| Crystal | Symmetry | System | Theory | Remark | Result |
|---|---|---|---|---|---|
| Pt1 Se1 Te1 | P3m1, trigonal | - | PBE | - | density of states N(E) averaged over approximately EF ± 0.2 eV 0.336 states/eV per atom |
| Cu1 Ni1 Te2(10-10) surface | P-3m1, trigonal | t_film = 10.8 Å | PBE | - | density of states N(E) averaged over approximately EF ± 0.2 eV 0.605 states/eV per atom |
| Co2HfSi2 | I4/mmm | (100) surface, 7.4 Å film | SCAN | - | density of states N(E) averaged over approximately EF ± 0.2 eV 0.827 states/eV per atom |
| rock salt LaAs(110) surface | Fm-3m, cubic | t_film = 6.6 Å | r²SCAN | - | density of states N(E) averaged over approximately EF ± 0.2 eV 0.462 states/eV per atom |
| Co1 Pt1 Si2(001) surface | P21, monoclinic | t_film = 9.4 Å | PBE | - | density of states N(E) averaged over approximately EF ± 0.2 eV 0.612 states/eV per atom |
| CoP | Pnma | (100) surface, 10.0 Å film | r²SCAN | - | density of states N(E) averaged over approximately EF ± 0.2 eV 0.455 states/eV per atom |
| MnNiAl2 | P4/mmm | (110) surface, 7.9 Å film | PBEsol | - | density of states N(E) averaged over approximately EF ± 0.2 eV 0.543 states/eV per atom; spin polarization around the Fermi energy -28.09 %; highest spin magnetic moment among all atomic sites 2.995 Bohr magnetons |
| Mo1 Ru1(11-20) surface | P-6m2, hexagonal | t_film = 6.8 Å | optB88-vdW | - | density of states N(E) averaged over approximately EF ± 0.2 eV 1.181 states/eV per atom |
| Ni1 Si1 | - | film with its surfaces parallel to the (001) planes, thickness ≈ 8 Å, Ge substituted for the outermost Si | revPBE | doubtful | density of states N(E) averaged over approximately EF ± 0.2 eV 0.396 states/eV per atom |
| Mn(111) surface | Fm-3m, cubic | t_film = 6.1 Å | revPBE | doubtful | density of states N(E) averaged over approximately EF ± 0.2 eV 1.681 states/eV per atom |
| Si1 Ti1(010) surface | Cmmm, orthorhombic | t_film = 6.1 Å | PBE | - | density of states N(E) averaged over approximately EF ± 0.2 eV 0.702 states/eV per atom |
| Hf1 N2 Zr1 | P4/mmm, tetragonal | - | LDA (VWN) | - | density of states N(E) averaged over approximately EF ± 0.2 eV 0.311 states/eV per atom; Fermi-surface average of vF 10.22 10⁵ m/s |
| Mo1 Re1 S3 Se1 | Pm, monoclinic | 2D sheet, 3L | rVV10 | - | density of states N(E) averaged over approximately EF ± 0.2 eV 0.537 states/eV per atom |
| Si6 Ti2 W1(001) surface | C222, orthorhombic | t_film = 19.4 Å | r²SCAN | - | density of states N(E) averaged over approximately EF ± 0.2 eV 0.482 states/eV per atom |
| Mo6C5 | C2/m | (110) surface, 4.4 Å film | r²SCAN | - | density of states N(E) averaged over approximately EF ± 0.2 eV 0.712 states/eV per atom |
| Al3 Ni1(11-20) surface | R-3m, rhombohedral | t_film = 5.6 Å | vdW-DF-cx | - | density of states N(E) averaged over approximately EF ± 0.2 eV 0.467 states/eV per atom |
| hcp Cs(0001) surface | - | t_film = 8.8 Å | PBE | - | density of states N(E) averaged over approximately EF ± 0.2 eV 1.202 states/eV per atom |
| Ge2 Hf3 | P4/mbm, tetragonal | - | LDA | - | density of states N(E) averaged over approximately EF ± 0.2 eV 0.702 states/eV per atom |
| Hf1 Mo1(010) surface | Cmmm, orthorhombic | t_film = 9.8 Å | optB86b-vdW | - | density of states N(E) averaged over approximately EF ± 0.2 eV 1.136 states/eV per atom |
| C1 Mo1 Ti1 | I-4m2, tetragonal | - | PBEsol | - | density of states N(E) averaged over approximately EF ± 0.2 eV 0.590 states/eV per atom |
| wilkmanite (Ni3Se4) | - | (001) facet, t_film = 5.3 Å | PBE | - | density of states N(E) averaged over approximately EF ± 0.2 eV 0.826 states/eV per atom |
| Ag1 Hf4 In1 | C2/m, monoclinic | - | rSCAN | - | density of states N(E) averaged over approximately EF ± 0.2 eV 0.460 states/eV per atom |
| Ag1 Se1 | - | film with its surfaces parallel to the (110) planes, thickness ≈ 10 Å, Br substituted for the outermost Se | PBEsol | - | density of states N(E) averaged over approximately EF ± 0.2 eV 0.759 states/eV per atom |
| PtNiSi2 | Pmc21 | (010) surface, 17.6 Å film | LDA | - | density of states N(E) averaged over approximately EF ± 0.2 eV 0.417 states/eV per atom |